Calculated properties

polar Pca2₁ phase of ZrO<sub>2</sub> with 6.25 cat.% Lu and compensating vacancies on 1.56% of O sites, (111) thin film, in-plane biaxial strain -2%, one Zr<sub>30</sub>Lu<sub>2</sub>O<sub>63</sub> quasirandom supercell, homogeneous ferroelectric switching along the polar/spacer layer-exchange path by r2SCAN+rVV10 => mean anion displacement between the two polarization states, relative to the cations 0.570 Å, Z* of an anion averaged over its travel -1.98 e
wurtzite Zn<sub>0.67</sub>Mg<sub>0.33</sub>O doped with 4.17% Be on the cation sites, fully relaxed, one Zn<sub>30</sub>Mg<sub>16</sub>Be<sub>2</sub>O<sub>48</sub> SQS, uniform switching through the layered hexagonal (P6_3/mmc) structure by r2SCAN+rVV10 => mean anion displacement between the two polarization states, relative to the cations 1.195 Å, Z* of an anion averaged over its travel -2.00 e
polar orthorhombic (Pca21) HfO<sub>2</sub> with Al on 6.25% of the cation sites and W on 3.12% of the cation sites, zero stress, single Hf<sub>29</sub>Al<sub>2</sub>WO<sub>64</sub> SQS cell, homogeneous polarization switching with polar and spacer layers interchanged by r2SCAN+rVV10 => mean anion displacement between the two polarization states, relative to the cations 0.485 Å, Z* of an anion averaged over its travel -1.93 e
Ca/Hf co-substituted wurtzite GaN with cation-site fractions of 8.33% Ca and 8.33% Hf, film orientation (0001), biaxial strain +2%, one Ga<sub>40</sub>Ca<sub>4</sub>Hf<sub>4</sub>N<sub>48</sub> SQS, switching path: uniform, via layered hexagonal by r2SCAN+rVV10 => mean anion displacement between the two polarization states, relative to the cations 1.149 Å, Z* of an anion averaged over its travel -3.08 e